DFT results

According to DFT (PBEsol), La4Ni2Zn2BC (I4/mmm) has a lowest zone-center optical phonon frequency (negative if imaginary) of -27.06 1/cm.
According to M06-2X, Ba3GeSe5 (I4/mcm) has a calculated E_gap of 4.20 eV.